Task: estimate the DFT-PBEsol result for GeSi5 in Imm2 (shear strain of +2.4% between the [100] and [001] directions) (remark: doubtful).
Answer: CBM effective mass 0.27 m0

Task: estimate the DFT-PBE result for Sc2LaBO6 in R32 (remark: doubtful).
Answer: CBM effective mass 2.93 m0